Calculated properties

Calculations on a C atom (bonded to H and 2 C, and to N of the surface) of intact adsorbed Ru(EtCp)2 on bare (0001) β-Si3N4 (coverage 0.67 per nm²) with r2SCAN ΔSCF on r2SCAN+rVV10 geometries (remark: not checked against measurements; the surface is metastable, as it has a lower form; partly dissociated, with a bond stretched by over 18%) yield a core-level C 1s binding-energy shift (relative to C bonded to H, 2 C and Ru in gaseous Ru(EtCp)2, 1.43, 1.43 and 2.18 Å from its heavy neighbours) of 1.38 eV, an initial-state part of the C 1s shift (relative to C bonded to H, 2 C and Ru in gaseous Ru(EtCp)2, 1.43, 1.43 and 2.18 Å from its heavy neighbours) of 2.29 eV and a final-state (screening) part of the C 1s shift (relative to C bonded to H, 2 C and Ru in gaseous Ru(EtCp)2, 1.43, 1.43 and 2.18 Å from its heavy neighbours) of -0.91 eV.
Calculations on a C atom (in a molecule with no bond to the surface; bonded to 3 H and C; one of 2 alike) of intact adsorbed ZnEt2 on (101) surface of α-cristobalite SiO2 bearing 2.4 trimethylsiloxy and 2.4 OH groups per square nanometer (coverage 0.61 per nm²) with r2SCAN ΔSCF on r2SCAN+rVV10 geometries (remark: not checked against measurements; one of several forms of this termination) yield a core-level C 1s binding-energy shift (relative to C bonded to 3 H and C in gaseous ZnEt2) of -1.38 eV, an initial-state part of the C 1s shift (relative to C bonded to 3 H and C in gaseous ZnEt2) of -0.34 eV and a final-state (screening) part of the C 1s shift (relative to C bonded to 3 H and C in gaseous ZnEt2) of -1.04 eV.
Calculations on a C atom (in C6H14O3V; bonded to H, O and 2 C; one of 2 alike) of the adsorbed product of the step O-H* + VO(OiPr)3 → O-VO(OiPr)2* + iPrOH on hydroxylated monoclinic HfO2(-111) surface (2.3 terminal OH/nm², 2.3 bridging OH/nm²) (coverage 0.76 per nm²) with r2SCAN ΔSCF on r2SCAN+rVV10 geometries (remark: not checked against measurements; the product may have lower forms) yield a core-level C 1s binding-energy shift (relative to C bonded to H, O and 2 C in gaseous VO(OiPr)3) of -0.74 eV, an initial-state part of the C 1s shift (relative to C bonded to H, O and 2 C in gaseous VO(OiPr)3) of 0.30 eV and a final-state (screening) part of the C 1s shift (relative to C bonded to H, O and 2 C in gaseous VO(OiPr)3) of -1.04 eV.